Ag₅In₂O₆ (P-31m) by r²SCAN → L* (CIELAB colour) 52, redness (a*) -1, CIELAB b* -2, colour coordinate C* (CIELAB) 2
VCoB (Cmcm) by r²SCAN → mean atomic volume 9.7 A^3/atom